DFT results

compound & symmetry & functional & lattice constant a [Å] & lattice constant c [Å] & density [g/cm³] & mean distance to the nearest neighbour [Å] & mean distance from Ta to its 6 nearest neighbours [Å] \\
\hline
LiAgTa2O6 & R3 & HSE06 & 5.381 & 13.86 & 8.209 & 1.987 & 1.992 \\